First-principles data

1. CH3I–MoSi2(110) adsorption system (tetragonal substrate, molybdenum/silicon surface termination): detailed balance with unit sticking on optB88-vdW//rev-vdW-DF2 (remark: the same calculation in rev-vdW-DF2 missed its lab check on binding energies) log10 of the desorption rate constant in s⁻¹ (200 °C) 4.8, log10 of the desorption rate constant in s⁻¹ (300 °C) 6.6, log10 of the desorption rate constant in s⁻¹ (400 °C) 7.8
2. Zr(N(CH3)2)4 adsorbed on Al-terminated D023-ZrAl3(110): detailed balance with unit sticking on r2SCAN+rVV10//rev-vdW-DF2 (remark: the same calculation in rev-vdW-DF2 missed its lab check on binding energies) log10 of the desorption rate constant in s⁻¹ (200 °C) -5.3, log10 of the desorption rate constant in s⁻¹ (300 °C) -0.3, log10 of the desorption rate constant in s⁻¹ (400 °C) 3.2
3. atomic Br adsorbed on Sc/Si-terminated ScSi(010) (axes c < a < b): detailed balance with unit sticking on r2SCAN+rVV10//rev-vdW-DF2 (remark: the same calculation in rev-vdW-DF2 missed its lab check on binding energies) log10 of the desorption rate constant in s⁻¹ (200 °C) -34.0, log10 of the desorption rate constant in s⁻¹ (300 °C) -25.6, log10 of the desorption rate constant in s⁻¹ (400 °C) -19.8
4. CH3CCH on the θ-CuAl2(101) surface terminated by Al and Cu: detailed balance with unit sticking on rev-vdW-DF2 (remark: this method missed its lab check on binding energies) log10 of the desorption rate constant in s⁻¹ (200 °C) -2.5, log10 of the desorption rate constant in s⁻¹ (300 °C) 0.9, log10 of the desorption rate constant in s⁻¹ (400 °C) 3.3